crystalline TiAlN2 on amorphous ZrO2 with 2 O/nm² between them was studied in DFT (r2SCAN) (remark: a learned potential made the glass; this method failed its lab check), where its effective work function equals 3.709 eV.

Within DFT (r2SCAN), a largely disordered Ni3Sr/amorphous Al2O3 stack, with 2 interfacial O atoms per nm² (remark: a learned potential made the glass; this method failed its lab check) is found to have an effective work function of 3.585 eV.

Within DFT (r2SCAN), a crystalline ScVC2/amorphous HfSiO4 stack, with 2 interfacial O atoms per nm² (remark: a learned potential made the glass; this method failed its lab check) is found to have an effective work function of 3.759 eV.

Within DFT (r2SCAN), a Sr3Hf/amorphous ZrO2 stack (remark: a learned potential made the glass; this method failed a lab check: effective work function on HfO₂) is found to have an effective work function of 3.551 eV.

a crystalline Zr3Mg/amorphous ZrO2 stack was studied in DFT (r2SCAN) (remark: a learned potential made the glass; this method failed its lab check), where its effective work function equals 3.538 eV.

a crystalline HfNb/amorphous Al2O3 stack was studied in DFT (r2SCAN) (remark: a learned potential made the glass; this method failed its lab check), where its effective work function equals 3.641 eV.

Within DFT (r2SCAN), a crystalline Ta3TiN4/amorphous HfO2 stack, with 2 interfacial O atoms per nm² (remark: a learned potential made the glass; this method failed its lab check) is found to have an effective work function of 4.184 eV.

a Co3Ru/amorphous HfO2 stack was studied in DFT (r2SCAN) (remark: a learned potential made the glass; this method failed a lab check: effective work function on HfO₂), where its effective work function equals 4.300 eV.